DFT results

Task: estimate the BLYP result for double perovskite Cs2NaYBr6 (+1.6% biaxial strain in the (001) plane, other dimensions held) (remark: doubtful).
Answer: electron effective mass 1.78 mₑ

Task: estimate the LDA result for Nb3P2 (P4/mbm).
Answer: mean atomic volume 14.9 Å3/atom

Task: estimate the GGA-PBEsol result for Sc4RhAu2Ga (No. 166).
Answer: E_form -0.80 eV atom⁻¹

Task: estimate the PBEsol+DMFT result for CrV2NbN4 (C2/m).
Answer: theoretical energy gap 0.00 eV

Task: estimate the MS2 result for W2MoVTe8 (No. 156).
Answer: magnetization M 0.08 μ_B/atom

Task: estimate the MGGAC result for InGa7Se5S3 (No. 156) (at 1.5 GPa).
Answer: theoretical direct gap Eg,dir 2.249 eV

Experiment gives NpB2 (P6/mmm) a saturation moment per atom of 0.1 μB (AlB2 type, approximate, magnetization).
Task: estimate the r²SCAN result for neptunium diboride (No. 191).
Answer: magnetization M 0.00 μ_B/atom

Q: What does TM give for Sn2VSSe5 (No. 156)?
A: The theoretical energy gap is 0.00 eV.

Task: estimate the GGA-PBEsol result for ZrCu2Sb (No. 194).
Answer: min. optical phonon freq. at Γ (imag. as negative) 67.04 1/cm

Task: estimate the HSEsol result for NbSiSe (No. 129).
Answer: average DOS within approximately ±0.2 eV of the Fermi level 0.297 states/eV per atom

Task: estimate the rev-vdW-DF2 result for In3Ga5Se5S3 (P3m1) (+1.5% biaxial strain in the (0001) plane).
Answer: mean atomic volume 26.0 Å3/atom

Task: estimate the GGA-PBEsol result for ScRhIn5 (No. 123).
Answer: K0 84 GPa

Task: estimate the GGA-PBEsol result for CsPO2 (No. 152).
Answer: E_form -1.86 eV atom⁻¹

Q: What does mBEEF give for YbHg2P2 (P-3m1) (remark: 4f levels left out)?
A: The theoretical energy gap is 0.00 eV.

Task: estimate the r²SCAN result for Pb2SnS3 (No. 71) (started as Imm2).
Answer: elastic Debye temperature θD 246.0 K

Task: estimate the GGA-PBEsol result for lead zirconate titanate 50/50 (No. 225).
Answer: second-order elastic constant C44 2.53 GPa and Poisson's ratio (Hill) 0.436

Q: What does MACE-MPA-0 (machine-learned potential) give for MoWAl2Co4 (No. 38)?
A: The E_form is -0.08 eV atom⁻¹.

Task: estimate the HSE06 result for Pb3Be2S5 (No. 12).
Answer: theoretical direct gap Eg,dir 1.504 eV

Task: estimate the LC-ωPBE result for Ag6AsPO8 (No. 146).
Answer: theoretical direct gap Eg,dir 7.327 eV

Task: estimate the GGA-PBEsol result for Cu2GaMnSe4 (Fmm2).
Answer: unit-cell edge length a 7.879 Å, cell parameter along the b axis 7.880 Å, c lattice constant 11.00 Å, density 5.520 g/cm^3 and mean nearest-neighbor separation 2.388 Å

Task: estimate the vdW-DF-C09 result for ZrPt6Cu (P4/mmm) (remark: doubtful: it includes the strain energy of another functional's geometry).
Answer: E_form -0.59 eV atom⁻¹

Q: What does r²SCAN give for IrNi4Ag (No. 156)?
A: The vt (polycrystal) is 2.440 km s⁻¹ and the elastic Debye temperature θD is 350.1 K.

Task: estimate the GGA-PBEsol result for Pb4TiRuO8 (No. 65).
Answer: average DOS within approximately ±0.4 eV of the Fermi level 0.281 states/eV per atom, spin polarisation in the vicinity of the Fermi level -74.70 % and highest spin moment of any atom 1.295 μ_B

Task: estimate the r²SCAN result for Ba2IrPdO6 (No. 225) (remark: doubtful: the cells may be in different spin or electronic states, so their differences needn't come from the stated change).
Answer: average DOS within approximately ±0.2 eV of the Fermi level 1.304 states/eV per atom

Q: What does HSE06 give for In2Zr2Se3S3 (No. 6) (+2% biaxial strain in the (001) plane)?
A: The mean atomic volume is 25.4 Å3/atom.

Task: estimate the LDA result for Ba2SnGeO6 (P4/mmm).
Answer: average DOS within approximately ±0.2 eV of the Fermi level 0.141 states/eV per atom

Task: estimate the r²SCAN result for HgCdSeTe (P-4m2).
Answer: unit-cell edge length a 4.521 Å, c lattice constant 12.62 Å, density 6.689 g/cm^3 and mean nearest-neighbor separation 2.740 Å

Task: estimate the r²SCAN result for Cd3Hg2S5 (No. 44) (-0.75% biaxial strain in the (001) plane).
Answer: electron effective mass 0.09 mₑ

Task: estimate the GGA-PBEsol result for InAl2As3 (Imm2).
Answer: mean atomic volume 24.5 Å3/atom

Q: What does EAM (force field) give for Ni3Co4Pt3 (No. 156)?
A: The min. optical phonon freq. at Γ (imag. as negative) is 29.53 1/cm.

Q: What does r2SCAN+rVV10 give for MgAl2Se4 (No. 166)?
A: The electron effective mass is 0.20 mₑ.

Task: estimate the HSE06+D3(BJ) result for V2ReS4Se2 (P3m1) (remark: doubtful: it includes the strain energy of another functional's geometry).
Answer: E_form -0.77 eV atom⁻¹